Simulation summary

amorphous Al₂O₃/amorphous InGaZnO₄ heterostructure, Al atom (bonded to 4 O at 1.69 to 1.82 Å; 2.8 Å from the defect's centre; 4.0 Å into the amorphous Al2O3 from the interface) at an O vacancy with added N (charge +4; spin moment 1 μB; 1.5 Å into the amorphous Al2O3 from the interface) in a stack by HSE06 ΔSCF (remark: atoms' shifts narrowly missed their lab check; one small model of the interface; the mean of any spin-split line; includes a wider rearrangement of the stack; an unsure alignment; atoms move off their sites; the frozen core made Al's shifts 12% off in test molecules) -> core-level Al 2p binding-energy shift (relative to the mean line inside the amorphous Al2O3 without the defect) 0.61 eV
amorphous Al₂O₃/amorphous InGa₃Zn₂O₈ heterostructure, Al atom (bonded to 4 O at 1.73 to 1.86 Å; 1.9 Å from the defect's centre; 0.2 Å into the amorphous InGa3Zn2O8 from the interface) at N on O's site with added H (charge +4; spin moment 2 μB; 0.4 Å into the amorphous InGa3Zn2O8 from the interface) in a stack by HSE06 ΔSCF (remark: atoms' shifts narrowly missed their lab check; one small model of the interface; the mean of any spin-split line; includes a wider rearrangement of the stack; an unsure alignment; the frozen core made Al's shifts 12% off in test molecules) -> core-level Al 2p binding-energy shift (relative to the same atom without the defect) 0.26 eV
Al₂O₃ on (0001)-oriented Al₀.₂₅Ga₀.₇₅N, Al atom (bonded to 1 H at 1.78 Å, 3 O at 1.83 to 2.17 Å and 1 N at 1.91 Å; 1.9 Å from the defect's centre; 1.1 Å into the amorphous Al2O3 from the interface at the N face (000-1) of Al0.25Ga0.75N) at an O vacancy (charge 0; 1.7 Å into the amorphous Al2O3 from the interface at the N face (000-1) of Al0.25Ga0.75N) in a stack by PBEsol ΔSCF on HSE06 geometries (remark: atoms' shifts narrowly missed their lab check; one small model of the interface; the glass has partly ordered; atoms move off their sites; a bond of the stack has broken; the frozen core made Al's shifts 12% off in test molecules; includes this model's interface dipole) -> core-level Al 2p binding-energy shift (relative to the mean line inside the Al0.25Ga0.75N without the defect) 1.53 eV, initial-state part of the Al 2p shift (relative to the mean line inside the Al0.25Ga0.75N without the defect) 1.31 eV, final-state (screening) part of the Al 2p shift (relative to the mean line inside the Al0.25Ga0.75N without the defect) 0.22 eV
HfZrO₄ (HZO) [#7], Al incorporated on the Zr sublattice complexed with La incorporated on the Zr sublattice, polar orthorhombic phase, Hf and Zr in alternate (001) planes, charge -2, atom: Al with 5 O at 1.83 to 2.12 Å, part of the defect by PBEsol ΔSCF on r2SCAN geometries (remark: such values missed their lab check, which had only other elements) -> core-level Al 2p binding-energy shift (relative to Al on Hf's site at charge -1) -0.20 eV